crystal  space group  system  functional  remark  result
Ti3Ir2NiInAl2  Amm2  (010) surface, 18.7 Å film  r2SCAN meta-GGA  -  surface energy per unit area 2.78 J m-2
orthorhombic Ru₂TaVO₈  Imm2  -  DFT (PBEsol)  -  average DOS within approximately ±0.4 eV of the Fermi level 0.418 states/eV per atom; Hill shear modulus 106.2 GPa; aggregate Young's modulus Y (VRH) 281.6 GPa; highest Gamma-point phonon wavenumber of the calculated cell 784.2 1/cm; ν_VRH 0.325; longitudinal sound speed in the polycrystalline material 7.411 km/s
rocksalt tantalum(IV) carbide  Fm3̄m  Fe_{Ta}, 1 in 16  SevenNet-0 (machine-learned potential)  -  ΔE_sub 2.56 eV
orthorhombic AgBiSF₂  Cmcm  P_{S}, 1 in 6  DFT-LDA  -  total spin magnetic moment of the cell 1 Bohr magnetons; maximum local spin moment 0.499 Bohr magnetons
monoclinic Ge₂SbTe₄  C2/m  (110)-oriented surface, 7.8 Å film  HSE06 hybrid DFT  -  average DOS within approximately ±0.2 eV of the Fermi level 0.398 states/eV per atom
rhombohedral Ti₄MoC₅  R3̄m  N_{C} (site 1 of 3), 1 in 20  BEEF-vdW  doubtful: it includes the strain energy of another functional's geometry  ΔE_sub -1.77 eV
orthorhombic Pd₅Si  Cmcm  Sb_{Si}, 1 in 6  MACE-MPA-0 (machine-learned potential)  -  ΔE_sub 1.24 eV
CoNi3Al2  P4mm  neutral Al-on-Ni antisite (site 1 of 3), 24-atom cell  DFT (PBEsol)  doubtful  total spin magnetic moment of the cell 1.931 Bohr magnetons
monoclinic PtPd₃Sb  C2/m  Au_{Pd} (next to 6 Pd, 1 Pt and 5 Sb), 1 in 18  DFT (PBEsol)  -  ΔE_sub 0.49 eV
tetragonal HfTiCu  I4mm  (110)-oriented surface, 10.7 Å film  DFT (PBEsol)  -  average DOS within approximately ±0.2 eV of the Fermi level 1.098 states/eV per atom
monoclinic In₃Ga₂P₂Sb₃  C2  Cd_{In} (site 1 of 2), 1 in 9  DFT (PBEsol)  -  calculated highest occupied to lowest unoccupied eigenvalue gap 0.000 eV
monoclinic Na₂MoCl₄F₂  C2/m  -  DFT (PBEsol)  -  mean atomic volume 20.2 Å^3/atom
Mg2Zn2S3Se  R3m  Cu substituting for Zn (next to 4 S), 1 in 8  r2SCAN+D4  -  total spin magnetic moment of the cell 1 Bohr magnetons; maximum local spin moment 0.413 Bohr magnetons
tetragonal SrAu₂Ag₂  I4/mmm  -  HSE06 hybrid DFT  -  average DOS within approximately ±0.2 eV of the Fermi level 0.313 states/eV per atom
rhombohedral Mg₃TiRh₄  R3̄m  (101̄0)-oriented surface, 3.8 Å film  DFT (PBEsol)  -  electron work function 3.98 eV
tetragonal WMo₂Al  P4₂/mmc  Re_{W}, 1 in 8  r2SCAN meta-GGA  -  ΔE_sub -0.26 eV